Calculated properties

HgPbF6 (space group R-3, No. 148) (keeping the HgSnF6 lattice) was studied in AM05, where its lowest optical phonon at the zone centre (negative if imaginary) equals 51.21 cm⁻¹.